Simulation summary

* CaSnSe2 (P4/mmm): r²SCANh mean atomic volume 26.8 A^3/atom
* CaPb3Ge2O8 (C2): SevenNet-0 (machine-learned potential) mean atomic volume 16.1 A^3/atom
* Co<sub>2</sub>AuAgSn<sub>4</sub> (C2/m, No. 12): r²SCAN mean atomic volume 19.4 A^3/atom
* Ta<sub>2</sub>NbVO<sub>10</sub> (P-4m2, No. 115): TPSS mean atomic volume 14.0 A^3/atom
* Cd<sub>2</sub>Si<sub>2</sub>As<sub>3</sub>P (C2, No. 5): GGA-PBEsol mean atomic volume 22.9 A^3/atom
* Bi<sub>2</sub>Sb<sub>4</sub>Se<sub>4</sub>Te<sub>5</sub> (Cm, No. 8): r²SCAN+D3(BJ) mean atomic volume 31.0 A^3/atom
* Ti4Nb4Rh (I4/mmm): r²SCAN+D3(BJ) mean atomic volume 16.5 A^3/atom
* YScInN<sub>3</sub> (Pmmn, No. 59): HSE mean atomic volume 12.8 A^3/atom
* W2B2C (Imm2): GGA-PBEsol mean atomic volume 9.4 A^3/atom
* Zr4NiS8 (C2/m): PET-OMat-S (machine-learned potential) mean atomic volume 20.3 A^3/atom
* Na<sub>2</sub>TlPS<sub>4</sub> (I-42m, No. 121): r²SCAN mean atomic volume 25.0 A^3/atom
* BaAl<sub>4</sub>O<sub>7</sub> (P6<sub>3</sub>/m, No. 176): r²SCAN-L mean atomic volume 11.6 A^3/atom
* Ta<sub>5</sub>Co (Cmmm, No. 65): GGA-PBEsol mean atomic volume 16.4 A^3/atom
* CrS<sub>2</sub> (P-3m1, No. 164): SCAN+rVV10 mean atomic volume 16.1 A^3/atom
* K<sub>7</sub>NaO<sub>4</sub> (Imm2, No. 44): r²SCAN mean atomic volume 24.2 A^3/atom
* Hf3ZnO (Cmcm): r²SCAN+D3(BJ)-ATM mean atomic volume 16.1 A^3/atom